First-principles data

With r2SCAN meta-GGA, we obtain for orthorhombic As4Se3O4 in Amm2 a D_calc of 5.440 g/cm3, an average distance from each atom to its closest neighbor of 2.179 Å, a length of lattice vector a of 7.890 Å, a cell parameter along the b axis of 3.466 Å, a cell parameter along the c axis of 13.41 Å and an average distance from As to its 4 nearest neighbors of 2.186 Å.
With r2SCAN meta-GGA, we obtain for trigonal ordered Hf0.5Zr0.5O in P321 a D_calc of 9.898 g/cm3, an average distance from each atom to its closest neighbor of 2.171 Å, a length of lattice vector a of 5.247 Å, a cell parameter along the c axis of 6.369 Å, an average distance from Zr to its 3 nearest neighbors of 2.214 Å and an average distance from Hf to its 3 nearest neighbors of 2.204 Å.
Calculations on tetragonal BiGaPt2ZrHf in I-4 with HSE06 hybrid DFT yield a D_calc of 12.33 g/cm3, an average distance from each atom to its closest neighbor of 2.676 Å, a length of lattice vector a of 6.330 Å, a cell parameter along the c axis of 12.62 Å, an average distance from Zr to its 10 nearest neighbors of 2.995 Å and an average distance from Hf to its 10 nearest neighbors of 2.990 Å.
With r2SCAN meta-GGA, we obtain for orthorhombic Cd3ZnCsPAs2 in Fmmm a D_calc of 5.646 g/cm3, an average distance from each atom to its closest neighbor of 2.772 Å, a length of lattice vector a of 8.753 Å, a cell parameter along the b axis of 8.938 Å, a cell parameter along the c axis of 21.54 Å and an average distance from Zn to its 4 nearest neighbors of 2.655 Å.
Calculations on monoclinic Sn2Cu2NiSb2 in Cm with GGA-PBEsol yield a D_calc of 8.083 g/cm3, an average distance from each atom to its closest neighbor of 2.580 Å, an average distance from Sn to its 6 nearest neighbors of 2.779 Å and an average distance from Sb to its 6 nearest neighbors of 2.775 Å.
With GGA-PBEsol, we obtain for hexagonal Ir3Ca5S6O6 in P-62m a D_calc of 5.250 g/cm3, an average distance from each atom to its closest neighbor of 2.239 Å, a length of lattice vector a of 10.84 Å, a cell parameter along the c axis of 3.312 Å, an average distance from O to the nearest atom of 2.056 Å and an average distance from S to the nearest atom of 2.334 Å.
With r2SCAN meta-GGA, we obtain for Ga2In8As3PSb6 in Pm a D_calc of 5.478 g/cm3, an average distance from each atom to its closest neighbor of 2.657 Å, a length of lattice vector a of 7.656 Å, a cell parameter along the b axis of 4.459 Å, a cell parameter along the c axis of 18.32 Å and a conventional-cell β of 97.82 deg.
Calculations on hexagonal Al6Sb5As in P-62m with r2SCAN meta-GGA yield a D_calc of 5.197 g/cm3, an average distance from each atom to its closest neighbor of 2.734 Å, a length of lattice vector a of 7.051 Å, a cell parameter along the c axis of 6.274 Å, an average distance from As to its 6 nearest neighbors of 2.662 Å and an average distance from Sb to its 6 nearest neighbors of 2.864 Å.
With r2SCAN meta-GGA, we obtain for monoclinic BiSn2SbS5 in Cm a D_calc of 5.048 g/cm3, an average distance from each atom to its closest neighbor of 2.641 Å, a length of lattice vector a of 12.98 Å, a cell parameter along the b axis of 5.665 Å, a cell parameter along the c axis of 9.137 Å and a conventional-cell β of 134.5 deg.
Calculations on monoclinic ordered SrSnSe0.5S1.5 in Cm with HSE06 hybrid DFT yield a D_calc of 4.429 g/cm3, an average distance from each atom to its closest neighbor of 2.743 Å, a length of lattice vector a of 13.50 Å, a cell parameter along the b axis of 5.994 Å, a cell parameter along the c axis of 6.032 Å and a conventional-cell β of 115.5 deg.
Calculations on tetragonal Sn3Ba in I4/mmm with r2SCAN meta-GGA yield a D_calc of 6.445 g/cm3, an average distance from each atom to its closest neighbor of 3.144 Å, a length of lattice vector a of 8.677 Å, a cell parameter along the c axis of 13.51 Å and an average distance from Sn to its 5 nearest neighbors of 3.110 Å.
Calculations on Ga4Al3N7 in Imm2 with r2SCAN meta-GGA yield a D_calc of 4.945 g/cm3, an average distance from each atom to its closest neighbor of 1.903 Å, a length of lattice vector a of 3.144 Å, a cell parameter along the b axis of 22.01 Å, a cell parameter along the c axis of 4.442 Å and an average distance from Ga to its 4 nearest neighbors of 1.951 Å.